Computed values

| Compound | Symmetry | Functional | Result | experiment |
|---|---|---|---|---|
| BaNi4O8 | R-3m | r2SCAN+U | ρ_calc 4.68 g/cm3; decomposition energy ΔEd (compound minus competing phases) 48 meV/atom | - |
| tetragonal Hf3Te2 | I4/mmm, no. 139 | r2SCAN+rVV10 | ρ_calc 10.60 g/cm3; decomposition energy ΔEd (compound minus competing phases) -31 meV/atom; cohesive energy 5.72 eV atom⁻¹; DOS at EF 0.38 per eV per atom | - |
| trigonal Sb4As2Te3 | P-3m1, no. 164 | r2SCAN+rVV10 | ρ_calc 6.52 g/cm3; decomposition energy ΔEd (compound minus competing phases) 41 meV/atom; cohesive energy 2.79 eV atom⁻¹; DOS at EF 0.03 per eV per atom | - |
| cubic Sn18Ge5 | I-43m, no. 217 | r2SCAN meta-GGA | ρ_calc 5.11 g/cm3; decomposition energy ΔEd (compound minus competing phases) 112 meV/atom; cohesive energy 3.25 eV atom⁻¹ | - |
| orthorhombic Mo2O3(PO4)2 | Fmm2, no. 42 | r2SCAN+U | ρ_calc 3.47 g/cm3; decomposition energy ΔEd (compound minus competing phases) 24 meV/atom | - |
| orthorhombic PtGeSe | Pca21, no. 29 | r2SCAN+rVV10 | ρ_calc 10.45 g/cm3; decomposition energy ΔEd (compound minus competing phases) -201 meV/atom; cohesive energy 4.92 eV atom⁻¹ | density 10.57 g/cm³ (X-ray density) |
| triclinic LaCu3FeHfTi2O12 | P-1, no. 2 | r2SCAN+U | ρ_calc 6.57 g/cm3; decomposition energy ΔEd (compound minus competing phases) 39 meV/atom | - |
| Sc4CO3 | R-3m | r2SCAN meta-GGA | ρ_calc 4.33 g/cm3; decomposition energy ΔEd (compound minus competing phases) 84 meV/atom; cohesive energy 6.67 eV atom⁻¹; DOS at EF 0.24 per eV per atom | - |
| monoclinic Sc2HfS5 | C2/m, no. 12 | r2SCAN+rVV10 | ρ_calc 4.05 g/cm3; decomposition energy ΔEd (compound minus competing phases) 24 meV/atom; cohesive energy 5.85 eV atom⁻¹ | - |
| hexagonal beryllium monoxide | P63mc, no. 186 | r2SCAN meta-GGA | ρ_calc 3.04 g/cm3; decomposition energy ΔEd (compound minus competing phases) -2960 meV/atom; cohesive energy 6.29 eV atom⁻¹ | BeO (alpha, hexagonal, P63mc): density 3 g/cm³; BeO (hexagonal, P63mc): cohesive energy 6.07 eV per atom (atomization enthalpy at 298 K, thermochemical cycle) |
| monoclinic Ag3Cu8AuO6 | C2/m, no. 12 | r2SCAN+U | ρ_calc 7.16 g/cm3; decomposition energy ΔEd (compound minus competing phases) 108 meV/atom | - |
| WSi2 | Cccm | r2SCAN meta-GGA | ρ_calc 9.93 g/cm3; decomposition energy ΔEd (compound minus competing phases) 41 meV/atom; cohesive energy 6.04 eV atom⁻¹; DOS at EF 0.03 per eV per atom | WSi2 (C11b, I4/mmm): density 9870 kg/m³ |
| tetragonal Fe2Ge3 | P-4c2, no. 116 | r2SCAN meta-GGA | ρ_calc 7.82 g/cm3; decomposition energy ΔEd (compound minus competing phases) 144 meV/atom; cohesive energy 4.09 eV atom⁻¹ | - |
| rhombohedral CaMg4O5 | R-3m, no. 166 | r2SCAN meta-GGA | ρ_calc 3.58 g/cm3; decomposition energy ΔEd (compound minus competing phases) 65 meV/atom; cohesive energy 5.28 eV atom⁻¹ | - |
| trigonal selenium monosulfide | P3221, no. 154 | vdW-DF-cx | ρ_calc 3.98 g/cm3; decomposition energy ΔEd (compound minus competing phases) 50 meV/atom | SeS (phase not stated): density 3.29 g/cm³ |
| orthorhombic CuZnAsO4 | Pnma, no. 62 | r2SCAN+U | ρ_calc 5.77 g/cm3 | - |
| cubic Sc2Rh6B | Fm-3m, no. 225 | r2SCAN meta-GGA | ρ_calc 9.44 g/cm3; decomposition energy ΔEd (compound minus competing phases) -76 meV/atom; cohesive energy 6.00 eV atom⁻¹; DOS at EF 0.59 per eV per atom | - |
| rhombohedral Hf6NbN7 | R3m, no. 160 | r2SCAN meta-GGA | ρ_calc 13.03 g/cm3; decomposition energy ΔEd (compound minus competing phases) 30 meV/atom; cohesive energy 7.39 eV atom⁻¹; DOS at EF 0.12 per eV per atom | - |
| cryolite-type trisodium hexafluoromanganate | - | r2SCAN+U | ρ_calc 3.19 g/cm3; decomposition energy ΔEd (compound minus competing phases) -1 meV/atom | - |
| tetragonal Ti2Nb2W2Zn | I4mm, no. 107 | DFT-LDA | ρ_calc 10.88 g/cm3; decomposition energy ΔEd (compound minus competing phases) 25 meV/atom; DOS at EF 0.83 per eV per atom | - |
| orthorhombic PtSnS | Pca21, no. 29 | r2SCAN+rVV10 | ρ_calc 9.94 g/cm3; decomposition energy ΔEd (compound minus competing phases) -114 meV/atom; cohesive energy 4.90 eV atom⁻¹ | PtSnS (orthorhombic): density 10.06 g/cm³ (X-ray density) |
| tetragonal Hf3Zr3Cu2Au | I4mm, no. 107 | r2SCAN meta-GGA | ρ_calc 10.72 g/cm3; decomposition energy ΔEd (compound minus competing phases) 8 meV/atom; cohesive energy 5.51 eV atom⁻¹; DOS at EF 0.52 per eV per atom | - |
| BaOs2As2 | I4/mmm | revTPSS | ρ_calc 10.51 g/cm3; DOS at EF 0.44 per eV per atom | - |
| hexagonal bismuth sulphide | P63mc, no. 186 | r2SCAN+rVV10 | ρ_calc 6.51 g/cm3; decomposition energy ΔEd (compound minus competing phases) 32 meV/atom; cohesive energy 3.26 eV atom⁻¹ | Bi2S3 (Pnma): cohesive energy 2.8889 eV per atom (298 K, enthalpy of atomisation at 298.15 K); Bi2S3 (orthorhombic, Pnma): density 6.78 g/cm³ (298 K) |